DFT results

copper zinc silicon sulfide (Cu₂ZnSiS₄) in Pc, #7 (+0.75% biaxial strain in the (001) plane) was studied in PBEsol, where its E_strain equals 0.993 meV per atom and its mean in-plane stress σ∥ (positive = tensile) equals 1.207 GPa. 3R-copper aluminum oxide (+2% uniaxial strain along [0001]) was studied in PET-OMat-S (machine-learned potential), where its E_strain equals 6.093 meV per atom and its uniaxial stress (+ tensile, − compressive) equals 9.431 GPa. Within r2SCAN, BaHBrCl in Pm, #6 (-1% biaxial strain in the (001) plane) is found to have an E_strain of 0.765 meV per atom and a mean in-plane stress σ∥ (positive = tensile) of -0.475 GPa. Within LDA, Sc2S3 in R-3c (+1.6% biaxial strain in the (11-20) plane, other dimensions held) is found to have an E_strain of 6.502 meV per atom and a mean in-plane stress σ∥ (positive = tensile) of 3.135 GPa. Within PBEsol, NaRb₂TlF₆ in R3̄, #148 (-1.5% biaxial strain in the (0001) plane) is found to have an E_strain of 1.525 meV per atom and a mean in-plane stress σ∥ (positive = tensile) of -0.953 GPa. Within GFN1-xTB (tight binding), boron phosphide (BP) in P6̄m2, #187 (-3% uniaxial strain along [1-100]) is found to have an E_strain of 16.18 meV per atom and a uniaxial stress (+ tensile, − compressive) of -10.85 GPa. silica (SiO₂) in C2, #5 (-0.75% uniaxial strain along [100]) was studied in CHGNet 0.3.0 (machine-learned potential), where its E_strain equals 0.154 meV per atom and its uniaxial stress (+ tensile, − compressive) equals -0.353 GPa. hafnium oxide (HfO₂) in Pmn2₁, #31 (+1.12% shear strain between [100] and [010]) was studied in LDA, where its E_strain equals 0.438 meV per atom and its shear stress equals 1.161 GPa. Within SOGGA11, ordered Si₀.₅Sn₀.₅ in P6̄m2, #187 (+0.8% biaxial strain in the (0001) plane) is found to have an E_strain of 1.340 meV per atom and a mean in-plane stress σ∥ (positive = tensile) of 1.061 GPa. H₂HgNCl in Pmma, #51 (+1% uniaxial strain along [010], other dimensions held) was studied in r2SCAN+rVV10, where its E_strain equals 0.138 meV per atom and its uniaxial stress (+ tensile, − compressive) equals 0.464 GPa. Within MS-B86bl, tetragonal lead titanate in P4mm, #99 (-2.4% uniaxial strain along [100]) is found to have an E_strain of 2.894 meV per atom and a uniaxial stress (+ tensile, − compressive) of -2.830 GPa. Within PET-OMAD-S+D3(BJ) (machine-learned potential), Zr₂N₂Se in P6₃/mmc, #194 (-1% biaxial strain in the (0001) plane) is found to have an E_strain of 3.401 meV per atom and a mean in-plane stress σ∥ (positive = tensile) of -3.834 GPa. PbSnSeS in Pmm2, #25 (+2% biaxial strain in the (100) plane) was studied in AM05, where its E_strain equals 5.482 meV per atom and its mean in-plane stress σ∥ (positive = tensile) equals 1.632 GPa. Within r2SCAN+D3(BJ), W₂SnS₃Se₃ in Cm, #8 (+1.6% biaxial strain in the (001) plane, other dimensions held) is found to have an E_strain of 6.368 meV per atom and a mean in-plane stress σ∥ (positive = tensile) of 2.860 GPa. Cs2CoS2F in P-3m1 (+1.5% uniaxial strain along [0001]) was studied in SOGGA11, where its E_strain equals 0.696 meV per atom and its uniaxial stress (+ tensile, − compressive) equals 0.820 GPa. InGaAl₂N₄ in P4̄2m, #111 (-1% biaxial strain in the (001) plane) was studied in PBEsol+D3(BJ), where its E_strain equals 1.895 meV per atom and its mean in-plane stress σ∥ (positive = tensile) equals -2.340 GPa. Within PET-OMat-S+D3(BJ) (machine-learned potential), chalcostibite copper antimony disulfide (+2.4% biaxial strain in the (100) plane) is found to have an E_strain of 8.945 meV per atom and a mean in-plane stress σ∥ (positive = tensile) of 2.826 GPa. Within r2SCAN, AcCuOTe in P4/nmm (+2% biaxial strain in the (001) plane, other dimensions held) is found to have an E_strain of 9.421 meV per atom and a mean in-plane stress σ∥ (positive = tensile) of 3.301 GPa. Within r2SCAN, In₄GaAs₄Sb in I4̄m2, #119 (+1.5% biaxial strain in the (001) plane, other dimensions held) is found to have an E_strain of 4.801 meV per atom and a mean in-plane stress σ∥ (positive = tensile) of 1.737 GPa. zinc-blende MgSe in F-43m (+2.4% shear strain between [001] and [110]) was studied in WC, where its E_strain equals 1.034 meV per atom and its shear stress equals 0.528 GPa. BaNbP₂O₈ in C2/m, #12 (+0.75% uniaxial strain along [100]) was studied in r2SCAN+rVV10, where its E_strain equals 0.138 meV per atom and its uniaxial stress (+ tensile, − compressive) equals 0.408 GPa. CuPt-ordered In₀.₅Ga₀.₅P (+2% biaxial strain in the (10-10) plane) was studied in r2SCAN, where its E_strain equals 8.526 meV per atom and its mean in-plane stress σ∥ (positive = tensile) equals 2.953 GPa. Within r2SCAN, CuPt-ordered GaP₀.₅As₀.₅ in R3m, #160 (+1% biaxial strain in the (0001) plane, other dimensions held) is found to have an E_strain of 2.444 meV per atom and a mean in-plane stress σ∥ (positive = tensile) of 1.945 GPa. wolframite-type magnesium tungstate in P2/c, #13 (+1.6% biaxial strain in the (001) plane) was studied in PET-OMAD-S (machine-learned potential), where its E_strain equals 4.100 meV per atom and its mean in-plane stress σ∥ (positive = tensile) equals 3.621 GPa.